Q: What does LDA give for rhombohedral C₃I₃P₃ (space group R-3c, rhombohedral) (at p = 3 GPa)?
A: The calculated smallest direct gap is 1.002 eV.

Q: What does r2SCAN give for β′-molybdenum(VI) oxide (space group P2₁/c, monoclinic)?
A: The shortest distance from Mo to its first shell of neighbours is 1.726 Å and the longest distance from Mo to its first shell of neighbours is 2.269 Å.

Task: estimate the rev-vdW-DF2 result for CuC6F5 (space group Cmcm).
Answer: mean electron effective mass 1.50 electron masses

Q: What does r2SCAN give for triclinic CuAlSSe (space group P1, triclinic) (ordered P1 structure with 58% unlike-atom pairs)?
A: The volume is 19.9 Å³ per atom.

Q: What does PET-OMat-S (machine-learned potential) give for monoclinic TlInSn₂Bi₂ (space group Cm, monoclinic)?
A: The volume is 30.3 Å³ per atom.

Task: estimate the DD-r2SCANH result for C8H6S2 (space group P21/c) (+1.5% uniaxial strain along [001], other dimensions held).
Answer: calculated band gap 4.78 eV

Task: estimate the PBEsol result for triclinic AgAu₅In₄Sb₄ (space group P-1, triclinic) ((100) biaxial strain, ε = +0.5%).
Answer: density of states within about 0.4 eV of the Fermi level 0.382 states/eV per atom, energy relative to the unstrained cell 0.263 meV/atom and mean in-plane stress, positive in tension 0.442 GPa

Q: What does SevenNet-0 (machine-learned potential) give for monoclinic Al₅N₃As₂ (space group C2, monoclinic)?
A: The formation energy is -0.75 eV per atom.